{"compound": "Mo2SiP", "space_group": "P21/c", "system": "2 + 2 superlattice", "method": "DFT-r2SCAN", "mean interatomic distance between phosphorus and its 8 nearest neighbouring atoms [Å]": 2.551, "mean interatomic distance between silicon and its 8 nearest neighbouring atoms [Å]": 2.570}